First-principles data

α-cristobalite SiO2(101) with 4.9 single silanols per nm², band of the O-H stretch of OH bonded to Hf and Si (one mode per cell) at the reacting site before the step O-HfCl(OH)2* + H2O → O-Hf(OH)3* + HCl (earlier: HfCl4 binds at O-H and loses Cl as HCl, then H2O replaces the grafted group's Cl with OH, releasing HCl (twice)), 1.6 nm² cell
functional: r²SCAN+rVV10
remark: such values missed their lab check in r2SCAN+rVV10
ω_harm: 3685 cm⁻¹
ν_anh (Morse estimate): 3494 cm⁻¹
ν̃_harm with H replaced by ²H: 2682 cm⁻¹